Computed values

MnV4O5 [No. 12] was studied in r2SCAN+U, where its B0 equals 178 GPa.

Within r²SCAN, Bi2UO6 [P-3m1] is found to have a B0 of 161 GPa.

Al3Sn2F17 [C2/m] was studied in r²SCAN, where its B0 equals 104 GPa.

Within r²SCAN, LiMgMoN3 [No. 9] is found to have a B0 of 88 GPa.